r2SCAN meta-GGA predicts that Sc$_{2}$MnO$_{4}$ (space group #227) (along: 1 0 0) has an ideal tensile strength along a cube axis of 28.4 GPa and a tensile strain at the peak stress of 24 %.